First-principles data

Crystal & Theory & Remark & Binding energy (at its deepest site, against the free atom, positive if bound) [eV] & Energy relative to the free atom (at the transition state for passing through) [eV] & Energy relative to bulk Cs (at its deepest site) [eV] & Energy relative to bulk Cs (at the transition state for passing through) [eV] & Energy relative to an adatom on the pristine sheet (at its deepest site) [eV] & Energy relative to an adatom on the pristine sheet (at the transition state for passing through) [eV] \\
\hline
Cs single atom on defective free-standing graphene with one C vacancy & r²SCAN+rVV10 & this method missed its lab check & 2.78 & 7.97 & -2.01 & 8.74 & -1.04 & 9.71 \\